Simulation summary

We ran DD-PBE0 on HSE06 geometries on a H interstitial defect adjacent to Ga at the Si position (H_i–Ga_Si) in alpha-quartz SiO2 (charge +1, spin 1/2, about C1 symmetry, nucleus: O with 2 Si at 1.58 to 1.64 Å, 2.56 Å from the atom with the most spin) (remark: HSE06, which gave the structure, may spread the hole too far) and found that its a_iso(¹⁷O) is -3.36 MHz, its ¹⁷O anisotropic HFCC A_aniso (A∥ = A_iso + 2A_aniso) is -7.57 MHz, its ¹⁷O quadrupolar coupling constant CQ is -5.28 MHz and its spin density integrated over the atom's Voronoi cell is 0.037 electrons.
When Ti at the Hf position (Ti_Hf) in monoclinic HfO2 (charge +1, spin 1/2, about C1 symmetry, nucleus: O with 3 Hf at 2.05 to 2.12 Å, 2.73 Å from the atom with the most spin) is calculated with DFT-HSE06, the a_iso(¹⁷O) is -2.31 MHz, the ¹⁷O anisotropic HFCC A_aniso (A∥ = A_iso + 2A_aniso) is -3.88 MHz, the ¹⁷O quadrupolar coupling constant CQ is -0.62 MHz, the ηQ is 0.72, the spin density integrated over the atom's Voronoi cell is 0.020 electrons and the net p-electron spin within the atom's projector augmented-wave sphere is 0.019 electrons.